rhombohedral NaLi2MoF6 (space group R-3), +3% uniaxial strain along [0001] | HSE06 | volume 12.3 Å³ per atom
rhombohedral SrMnF6 (space group R-3m) | r²SCAN+rVV10 | volume 12.1 Å³ per atom